Within r2SCAN meta-GGA, the neutral B self-interstitial in ZrMn2B2 [No. 139] (25 atoms per supercell) is found to have a density of states within about 0.4 eV of the Fermi level of 0.561 states/eV per atom, a spin polarisation near the Fermi level of 30.03 %, a net spin moment of the cell of 15.9 μB and a largest spin moment on one atom of 1.854 μB.
A Ru substitutional on Ta (10-fold site) in Ta2Si [No. 62] (1-in-16 replacement) was studied in DFT (PBEsol), where its density of states within about 0.4 eV of the Fermi level equals 0.491 states/eV per atom.
Within mBEEF, Zr2Si [No. 157] is found to have a density of states within about 0.4 eV of the Fermi level of 0.777 states/eV per atom.
Pd8InAl2 [No. 12] was studied in HSE12, where its density of states within about 0.4 eV of the Fermi level equals 0.257 states/eV per atom.
Within r2SCAN meta-GGA, orthorhombic CaVO3(100) surface (8.0 Å thin film) is found to have a density of states within about 0.4 eV of the Fermi level of 0.177 states/eV per atom, a spin polarisation near the Fermi level of 97.80 % and a largest spin moment on one atom of 1.261 μB.
Within DFT (PBEsol), an Au substitutional on Pd in BaPd2Cu3 [No. 191] (1-in-12 replacement) is found to have a density of states within about 0.4 eV of the Fermi level of 0.300 states/eV per atom.
YZrN2 [No. 123] was studied in mBEEF, where its density of states within about 0.4 eV of the Fermi level equals 0.232 states/eV per atom.
Within DFT (PBEsol), a Pb substitutional on Bi in Pd6ZnBi [No. 123] (1-in-4 replacement) is found to have a density of states within about 0.4 eV of the Fermi level of 0.706 states/eV per atom.
Fe3Co2PtNi6 [No. 156] was studied in HSE06 hybrid DFT (remark: doubtful: the cell isn't fully relaxed), where its density of states within about 0.4 eV of the Fermi level equals 0.372 states/eV per atom, its spin polarisation near the Fermi level equals -38.42 % and its largest spin moment on one atom equals 3.416 μB.
F substituting for O (site 3 of 3) in Ca3Cu2O5 [Immm] (20% F) was studied in DFT (PBEsol), where its density of states within about 0.4 eV of the Fermi level equals 0.172 states/eV per atom.
Within mBEEF, Nb4TaIr11 [No. 40] (long dopant–dopant distance) is found to have a density of states within about 0.4 eV of the Fermi level of 0.486 states/eV per atom.
Within r2SCAN meta-GGA, a neutral Pd vacancy (site 2 of 4) in CaMg2Pd9 [No. 123] (24 atoms per supercell) is found to have a density of states within about 0.4 eV of the Fermi level of 0.719 states/eV per atom.
Within r2SCAN meta-GGA, a neutral Ti antisite on the Ag site in Ti3Ag2 [No. 139] (25 atoms per supercell) is found to have a density of states within about 0.4 eV of the Fermi level of 1.123 states/eV per atom.
LaPd2Al4Si [P4/nmm] was studied in OFR2, where its density of states within about 0.4 eV of the Fermi level equals 0.356 states/eV per atom.
A Co substitutional on Ni (next to 1 Ge, 3 Ni, 6 Ru and 4 Si) in Ru2Ni5Ge2Si2 [No. 156] (1-in-15 replacement) was studied in HSE06 hybrid DFT, where its density of states within about 0.4 eV of the Fermi level equals 0.291 states/eV per atom.
TiRhAl5 [No. 123] was studied in rVV10, where its density of states within about 0.4 eV of the Fermi level equals 0.403 states/eV per atom.
Within r2SCAN+SOC, a neutral Ir antisite on the W site in NbWIr2 [No. 47] (32 atoms per supercell) is found to have a density of states within about 0.4 eV of the Fermi level of 0.650 states/eV per atom.
Within r2SCAN+rVV10, Zn substituting for Cu in Ti4Cu2O [Fd-3m] (1 in 8) is found to have a density of states within about 0.4 eV of the Fermi level of 0.648 states/eV per atom, a spin polarisation near the Fermi level of -18.51 %, a net spin moment of the cell of 7.075 μB and a largest spin moment on one atom of 0.469 μB.
A Na substitutional on Ti in D019 Ti3In [No. 194] (1-in-18 replacement) was studied in r2SCAN meta-GGA, where its density of states within about 0.4 eV of the Fermi level equals 1.158 states/eV per atom.
Within MS1, Ti4NbAl11 [No. 99] is found to have a density of states within about 0.4 eV of the Fermi level of 0.400 states/eV per atom.
Within r2SCAN+rVV10, Ti5Si3O [No. 193] is found to have a density of states within about 0.4 eV of the Fermi level of 0.498 states/eV per atom.
Within mBEEF, Mg6Ag5Sn [No. 71] is found to have a density of states within about 0.4 eV of the Fermi level of 0.259 states/eV per atom.
Hf5Mo5Ge6 [No. 150] was studied in optB88-vdW, where its density of states within about 0.4 eV of the Fermi level equals 0.684 states/eV per atom.
InSnO2 [C2/m] was studied in r2SCAN meta-GGA, where its density of states within about 0.4 eV of the Fermi level equals 0.124 states/eV per atom, its shear modulus (Hill average) equals 48.88 GPa, its Young's modulus (Hill average) equals 129.2 GPa, its Poisson's ratio (Hill average) equals 0.322, its longitudinal speed of sound in a polycrystal equals 5.161 km/s and its transverse speed of sound in a polycrystal equals 2.644 km/s.
Within HSE06 hybrid DFT, a neutral C antisite on the N site (site 1 of 2) in Zr8Al2C3N3 [No. 164] (48 atoms per supercell) is found to have a density of states within about 0.4 eV of the Fermi level of 0.220 states/eV per atom.
A Hf substitutional on La (12-fold site) in La2Sn5 [No. 10] (1-in-8 replacement) was studied in HSE06 hybrid DFT (remark: doubtful: this method may have relaxed the cell to another structure than the given one), where its density of states within about 0.4 eV of the Fermi level equals 0.397 states/eV per atom.
A neutral interstitial B atom in La8Si5As [No. 82] (28 atoms per supercell) was studied in HISS, where its density of states within about 0.4 eV of the Fermi level equals 0.435 states/eV per atom.
Within mBEEF, Ba2Zr6O13 [No. 12] is found to have a density of states within about 0.4 eV of the Fermi level of 0.120 states/eV per atom.
ZrPd14In [No. 123] was studied in HSE06 hybrid DFT, where its density of states within about 0.4 eV of the Fermi level equals 0.653 states/eV per atom.
Within DFT (PBEsol), ZrNiSi2 [No. 63] (remark: doubtful: it relaxed to a cell whose proportions differ from the given one's by over 8%) is found to have a density of states within about 0.4 eV of the Fermi level of 0.248 states/eV per atom.
Within SCAN+rVV10, Ba2SrV3O9 [No. 164] is found to have a density of states within about 0.4 eV of the Fermi level of 0.348 states/eV per atom, a spin polarisation near the Fermi level of 89.15 % and a largest spin moment on one atom of 1.050 μB.
ZrTi4Fe5 [No. 123] was studied in BEEF-vdW, where its density of states within about 0.4 eV of the Fermi level equals 0.585 states/eV per atom.